Simulation summary

| compound | theory | remark | 300 K Fermi level [eV] | log10 of the solubility limit in cm⁻³ | thermodynamic supersaturation [eV] |
|---|---|---|---|---|---|
| ZnO grown in a hydrogen ambient (10^0 bar, 600 °C, anion share 1) with Li at a doping level of 10^15.4 cm⁻³ | r2SCAN | hydrogen from H2 or its compound with the anion, whichever gives it the lower chemical potential | 0.276 | 20.33 | -1.36 |